## NaLiS (No. 129)
PBEsol results
net magnetic moment μ: 0.00 Bohr magnetons per atom

## BaPtIn3 (I4mm)
anisotropic Eliashberg theory in r²SCAN results
r2SCAN superconducting critical temperature from the anisotropic Eliashberg equations: 0.4 K

## hafnium nitride bromide (No. 59)
r²SCAN+D4 results
net magnetic moment μ: 0.00 Bohr magnetons per atom

## La2CCl (No. 166)
phonons alone in PBEsol, at 300 K results
electron MFP at 300 K: 6.0 nm